c-indium oxide, substitutional N on the O site, charge +2, spin 1/2, about C1 symmetry, nucleus: In with 5 O at 2.14 to 2.19 Å and 1 N at 2.29 Å, 2.29 Å from the atom with the most spin by hybrid DFT (HSE06) -> indium-115 quadrupole coupling constant eQV_zz/h 125 MHz, quadrupole asymmetry parameter 0.52, N↑ − N↓ in the atom's Voronoi cell -0.002 electrons, atomic s spin population ρ_s (PAW sphere) -0.004 electrons, local p-channel spin population (PAW-sphere projection) -0.002 electrons, N_d↑ − N_d↓ in the atom's PAW sphere 0.002 electrons
IGZO in P2/m, vacant O site, Ga and Zn ordered in rows, charge +1, spin 1/2, on the O site with 3 In and 1 Zn at a mean 2.12 Å, about Cs symmetry, nucleus: In with 6 O at 2.15 to 2.21 Å, 5.81 Å from the atom with the most spin by r2SCAN on HSE06 geometries (remark: this charge is never the stable one) -> indium-115 quadrupole coupling constant eQV_zz/h 145 MHz, N↑ − N↓ in the atom's Voronoi cell 0.002 electrons
beta-gallium oxide, vacancy-In pair (Va_O–In_Ga), charge +1, spin 1/2, on the Ga site with 4 O at a mean 1.84 Å and the O site with 3 Ga at a mean 1.91 Å, about Cs symmetry, nucleus: In with 3 O at 2.05 to 2.07 Å, part of the defect and with the most spin by r2SCAN on HSE06 geometries (remark: this charge is never the stable one) -> indium-115 quadrupole coupling constant eQV_zz/h 85.1 MHz, N↑ − N↓ in the atom's Voronoi cell 0.418 electrons